DFT results

1. clean TiN(100), reaction Mo(cht)(CO)3 → C10H7MoO3* + H* (by C-H scission, on the surface's metal atoms; Mo(cht)(CO)3 = tricarbonyl(cycloheptatriene)molybdenum) at a full inhibitor layer of pyridine (bound by pyridine → C5H4N* + ½ H2; 4.5 per nm²), at a gas pressure of 10 Pa, in a 1.78 nm² simulation cell: transition-state theory on optB88-vdW//r²SCAN+rVV10 (remark: not checked against measurements; a higher saddle may lie on the way; other bonds change too; with estimated vibrations) log10 of the reverse rate constant in s⁻¹ (250 °C) -3.5
2. clean (110) facet of W, reaction C5H14NSi* → CH2* + C4H12NSi* at a full inhibitor layer of (dimethylamino)trimethylsilane (bound by SiMe3(NMe2) → SiC5H14N* + ½ H2; 2.0 per nm²), 1.48 nm² surface unit cell: transition-state theory on r²SCAN+rVV10 (remark: this method missed its lab check on layers' densities and losses; the products may lie far above their lowest places; with estimated vibrations) log10 of the reverse rate constant in s⁻¹ (250 °C) 8.7
3. amorphous HfO2 with 6.7 OH per 100 Å² of surface, reaction [C2H5O]* + Hf(NEtMe)4 → NEtMe* + [C2H5O]Hf(NEtMe)3 (Hf(NEtMe)4 = tetrakis(ethylmethylamido)hafnium) at a full inhibitor layer of ethanol (bound by EtOH + OH* → C2H5O* + H2O; 5.9 per nm²), less one molecule per cell,, at a gas pressure of 10 Pa, in a 1.19 nm² simulation cell: transition-state theory on optB88-vdW//r²SCAN+rVV10 (remark: not checked against measurements; from a constrained structure, not a true saddle; one patch of a glass that a learned potential made; with estimated vibrations) log10 of the reverse rate constant in s⁻¹ (250 °C) -3.2, log10 of the reaction probability per collision (250 °C) -17.5